First-principles data

According to r²SCAN+rVV10, monoclinic rubidium potassium protactinium sulfide RbK2PaS4 [P2/m] has a centre of gravity of the occupied Pa 5f states with respect to the top of the valence band of -1.01 eV, a number of 3p electrons per sulfur atom in filled states of 4.8 and a centre of gravity of the occupied S 3p states with respect to the top of the valence band of -1.42 eV.

At the r²SCAN+rVV10 shifted to the HSE06 gap level, trigonal Ta3TeBr4Cl3 [P3m1] shows an ordinary refractive index at 589 nm of 2.29 and a refractive index n_c at 589 nm of 2.56.

According to r²SCAN+U, Mg2CoWO6 [P21/c] has an electron DOS mass m_de of 4.3 m_e, an effective DOS N_c (T = 300 K) of 2.3e+20 cm^-3, a spacing of the two lowest conduction bands in the spin channel of the CBM of 0.00 eV, an effective mass (holes) of 14 m_e, a m*_DOS,h of 19 m_e and an effective valence band density of states (300 K) of 2.1e+21 cm^-3.

At the r²SCAN+rVV10 level, C8H5NO6 [C2/c] shows a nitrogen electric field gradient (V_zz) of -2.07 ×10²¹ V/m², an asymmetry parameter of the electric field gradient at N of 0.11, a magnitude of C_Q(N) of 1.02 MHz and a frequency of the uppermost N NQR line of 0.796 MHz.

At the HSE06 level, trigonal rubidium sodium magnesium bromide Rb3NaMg2Br8 [P-3m1] shows a computed band gap of 5.31 eV.

At the r2SCAN level, orthorhombic Fe2ZrGa intermetallic [Pmma] shows a ΔE_f of -0.26 eV atom⁻¹.

According to r2SCAN, tetragonal YB2C2 [I4/mcm] has an yttrium electric field gradient (V_zz) of 0.98 ×10²¹ V/m², an asymmetry parameter of the electric field gradient at Y of 0.00, a boron electric field gradient (V_zz) of 1.32 ×10²¹ V/m², an asymmetry parameter of the electric field gradient at B of 0.31, a magnitude of C_Q(B) of 1.30 MHz and a frequency of the uppermost B NQR line of 0.660 MHz.

At the r²SCAN+rVV10 shifted to the HSE06 gap level, monoclinic indium zirconium selenide In2ZrSe3 [P21/m] shows a long-wavelength refractive index of 3.76, an optical dielectric constant of 14.2, a n(589 nm) of 4.20, a birefringence Δn at long wavelengths of 0.189, a double refraction for 589 nm light of 0.382 and a photon energy at which the direct absorption coefficient reaches 1 μm⁻¹ of 0.52 eV.

According to r2SCAN, tetragonal Ca2Ag3InAl4 intermetallic [P-4m2] has a bandwidth of hyperbolic dispersion of 0.00 eV and a mean ε2 over 800–2500 nm (interband only, no Drude term) of 26.

According to r²SCAN+rVV10 shifted to the HSE06 gap, monoclinic Sn3Se2S2 [C2/m] has a computed energy difference ΔE (absorption onset minus band gap) of 0.60 eV, a photon energy at which the direct absorption coefficient reaches 10 μm⁻¹ of 2.62 eV, a direct absorption coefficient at 589 nm of 5.1 per μm and an ideal solar cell efficiency for a 0.5 μm thick absorber with direct absorption only of 16.5 %.

According to r2SCAN, Sc2Cr2C3 [C2/m] has a rigidity modulus of 94.2 GPa, a tensile modulus of 239 GPa, a transverse contraction ratio of 0.27, a crystal density of 4.65 g/cc, a bulk modulus B of 171 GPa and a universal elastic anisotropy index of 0.23.

According to r2SCAN, tetragonal Ca2Pt4Ga3Bi intermetallic [P-4m2] has an unscreened plasma frequency of 3.82 eV, a root-mean-square Fermi velocity of 5.63 ×10⁵ m/s, a λ × ρ_0 of 20.6 ×10⁻¹⁶ Ω m², a lowest free-carrier plasma energy of 3.24 eV, a ħω_p (max) of 4.08 eV and a resistivity scaling figure of merit ρλ for the best axis of 17.4 ×10⁻¹⁶ Ω m².

According to r2SCAN, orthorhombic Y6MgZn2 intermetallic [Immm] has an unscreened plasma frequency of 1.63 eV, a root-mean-square Fermi velocity of 1.90 ×10⁵ m/s, a λ × ρ_0 of 37.3 ×10⁻¹⁶ Ω m², a lowest free-carrier plasma energy of 1.24 eV, a ħω_p (max) of 1.96 eV and a resistivity scaling figure of merit ρλ for the best axis of 26.4 ×10⁻¹⁶ Ω m².

At the r2SCAN level, T2-phase Ta5GeB2 shows a magnitude of C_Q(B) of 0.730 MHz and a frequency of the uppermost B NQR line of 0.367 MHz.

At the r2SCAN level, orthorhombic Zr6NiRu5 intermetallic [Immm] shows a relative change in magnetic moment per unit volumetric strain, (dM/M)/(dV/V) of 1.82 and a bulk modulus B of 181 GPa.

According to r2SCAN, hexagonal Ta2CuGa3 intermetallic [P63/mmc] has a number of 5d electrons per tantalum atom in filled states of 4.1, a Ta 5d-band center vs. E_F (occupied states) of -2.34 eV, a number of 3d electrons per copper atom in filled states of 9.7, a Cu 3d-band center vs. E_F (occupied states) of -4.07 eV, a number of 4s electrons per gallium atom in filled states of 0.9 and a Ga 4s-band center vs. E_F (occupied states) of -8.22 eV.

According to r2SCAN, SrRhGa2 [Pnma] has an average volume of strontium atoms by Bader partitioning of 18.5 Å^3, an average volume of rhodium atoms by Bader partitioning of 23.0 Å^3 and an average volume of gallium atoms by Bader partitioning of 19.5 Å^3.

At the r2SCAN level, monoclinic Y4GeTeS2 [P2/m] shows a minimum yttrium–sulfur bond distance d_min of 2.76 Å, a minimum yttrium–germanium bond distance d_min of 2.86 Å and a minimum yttrium–tellurium bond distance d_min of 3.02 Å.

At the r2SCAN level, tetragonal Zr4CrBi2 intermetallic [I4/mcm] shows a bulk resistivity times mean free path along the axis where the product is largest of 138 ×10⁻¹⁶ Ω m² and a degree of spin polarization of the current of 96 %.

At the r²SCAN+U+rVV10 level, monoclinic NiTeO4 [P2/m] shows an average Ni Bader charge of 1.35 e, an average Te Bader charge of 3.29 e and an average O Bader charge of -1.16 e.

At the r2SCAN level, orthorhombic Zr4Co3Ni intermetallic [Pmm2] (remark: metallic, and in good metals electrons carry most of the heat) shows a B/G ratio of 4.48, a longitudinal acoustic velocity of 4.75 km s⁻¹, a transverse speed of sound of 1.97 km s⁻¹, a mean sound velocity v_m of 2.23 km s⁻¹, a θ_Debye of 261 K and a minimum lattice contribution to the thermal conductivity of 0.75 W/m-K.

At the r²SCAN+U level, triclinic VSb3(PO4)6 [P1] shows an effective mass of electrons at an angle of 2° to the normal of the ab plane of 0.69 m_e, an electron effective mass m_e* at 5° to [1−10] of 0.80 m_e and an electron effective mass m_e* at 5° to [110] of 0.84 m_e.

At the r2SCAN level, trigonal strontium indium oxide Sr9In3O2 [P-3m1] shows a minimum strontium–oxygen bond distance d_min of 2.52 Å and a minimum strontium–indium bond distance d_min of 3.71 Å.

At the r²SCAN shifted to the HSE06 gap level, monoclinic ScVO2(SeO3)2 [P21/c] shows a refractive index for 589 nm light polarised parallel to the b-axis of 2.02, a principal refractive index at 589 nm (axis inclined 8° to c) of 2.03 and a 589 nm index of refraction with vibration direction approximately normal to (100) of 2.16.